Simulation summary

* monolayer H-MoTe2 on a polar monolayer of α-In2Se3, 2×2 on √3×√3 cells, rotated by 30°, the polar layer strained to fit, as the polar layer's dipole switches from away from H-MoTe2 to toward it: rev-vdW-DF2 (remark: not checked against measurements; rough, as the gap is nearly or fully closed; sensitive to the choice of valence shells) energy change per unit area 1.83 meV/Å^2
* heterostructure of monolayer ZrSe<sub>2</sub> on polar monolayer CuBiP<sub>2</sub>Se<sub>6</sub>, supercell √3×√3 over 1×1, rotated 30°, polar layer adapted to fit, change from the polar dipole pointing away from ZrSe<sub>2</sub> to pointing toward ZrSe<sub>2</sub>: HSE06-D3(BJ) on r2SCAN+rVV10 geometries (remark: not checked against measurements; probably too large, from the D3 term) energy change per unit area -1.81 meV/Å^2